DFT results

1. ZrGeO4 [C2/c], Ir substituting for Ge, 1 in 4: r2SCAN+rVV10 net μ_spin per cell 1 μ_B, highest spin moment of any atom 0.673 μ_B
2. Pb2ScTaO6 [Pmm2], Cl_O (site 3 of 5), 16.7% Cl substitution: GGA-PBEsol (remark: doubtful: the moment doesn't fit the electron count, so bands are partly filled on this k-mesh) net μ_spin per cell 0.613 μ_B, highest spin moment of any atom 0.053 μ_B
3. Zr6MnS2 [P31m], neutral S vacancy, 27-atom cell: r2SCAN meta-GGA (remark: doubtful) net μ_spin per cell 4.242 μ_B
4. rutile GeO2 [P4_2/mnm], Mo_Ge, 1/16 substitution: GGA-PBEsol net μ_spin per cell 1.926 μ_B